Calculations on NHNH(ads) → NHN(ads) + H(ads) on the Ru(0001) surface with RPBE//rev-vdW-DF2 yield a forward barrier E_a,fwd, referenced to the adsorbed reactant of 1.03 eV and an E_a,app (from the gas-phase reactant) of -0.61 eV.